First-principles data

| Formula | Symmetry | Method | Result |
|---|---|---|---|
| GeSc<sub>2</sub>Se<sub>2</sub>S<sub>2</sub> | Imm2 | DFT (PBE) | mean bond length at the S site for 4-fold coordination 2.643 angstrom |
| ZnCd<sub>3</sub>Se<sub>2</sub>S<sub>2</sub> | Pmm2 | DFT (PBE) | mean bond length at the S site for 4-fold coordination 2.535 angstrom |
| Zn<sub>7</sub>HgSe<sub>4</sub>S<sub>4</sub> | Pm | DFT (PBE) | mean bond length at the S site for 4-fold coordination 2.401 angstrom; mean bond length at the Se site for 4-fold coordination 2.505 angstrom |
| orthorhombic ordered Cd0.25Mg0.75Se0.25Te0.25S0.5 | #25 | DFT (PBEsol) | mean bond length at the S site for 4-fold coordination 2.498 angstrom |